Calculated properties

orthorhombic BaW2O6 (barium tungsten oxide) (space group Cmcm, no. 63), (100) facet by DFT (r2SCAN) -> work function 3.5 eV
rhombohedral Mn3Pd5Sn2 intermetallic (space group R-3m, no. 166), (10-14) facet by DFT (r2SCAN) -> work function 4.3 eV
orthorhombic La5Ge4 (lanthanum germanide) (space group Pnma, no. 62), (100) facet by DFT (r2SCAN) -> work function 2.5 eV
tetragonal ScMgAl2 intermetallic (space group P4/mmm, no. 123), (101) facet by r2SCAN+rVV10 -> work function 3.7 eV
tetragonal TiPd5Ge (titanium palladium germanide) (space group P4/mmm, no. 123), (112) facet by DFT (r2SCAN) -> work function 5.0 eV
orthorhombic NbRhSi (niobium rhodium silicide) (space group Pnma, no. 62), (013) facet by DFT (r2SCAN) -> work function 4.3 eV
Sc3Bi2P (space group P-3m1), (10-12) surface by DFT (r2SCAN) -> work function 4.2 eV
orthorhombic BaAg2In2 intermetallic (space group Pnma, no. 62), (302) facet by DFT (r2SCAN) -> work function 3.4 eV